A surface W atom (bonded to H and 10 W, and to C of the adsorbate; level with the adsorbate-free surface's top heavy atom; one of 2 alike) beside intact adsorbed MgCp2 on bare W(110) slab (at a coverage of 0.88/nm²) was studied in RPBE ΔSCF on r2SCAN+rVV10 geometries (remark: its lab check passed, but had no case like this; partly dissociated, with a bond stretched by over 18%), where its EB(W 4f7/2) (EF = 0, calibrated to one experimental line) equals 31.11 eV and its W 4f7/2 chemical shift referenced to the substrate's own W 4f7/2 line equals -0.29 eV.